Calculated properties

1. HfTa2Nb2W12Os2 (space group Cmmm): r²SCAN bulk modulus B 286 GPa
2. Ca(BF₄)₂ (space group I4̄m2, no. 119): HSE calculated band-gap energy 11.02 eV
3. GeIrO4 (space group Cmmm): r²SCAN formation enthalpy -1.28 eV per atom
4. Na₂Lu₄Si₈PN₁₇ (space group P1, no. 1): r²SCAN formation enthalpy -1.40 eV per atom